Simulation summary

Q: What does DFT-PBEsol give for the (10-10) surface of VCo3Ni3 (space group P63/m) (11.4 Å film)?
A: The surface energy σ is 3.13 J m⁻².

Q: What does DFT-r2SCAN give for the (100) face of orthorhombic Rb3AuSn4 (space group Pmmn) (d_slab = 10.6 Å)?
A: The surface energy σ is 0.29 J m⁻².

Task: estimate the DFT-HSE06 result for the (11-20) face of hexagonal CaYPt4In2 (space group P-6m2) (d_slab = 4.5 Å) (remark: doubtful: it includes the strain energy of another functional's geometry).
Answer: surface energy σ 1.14 J m⁻²

Q: What does DFT (LDA) give for the (10-10) surface of Nb2Co3Ge (space group P63/mmc) (12.6 Å film) (remark: doubtful: it includes the strain energy of another functional's geometry)?
A: The surface energy σ is 3.12 J m⁻².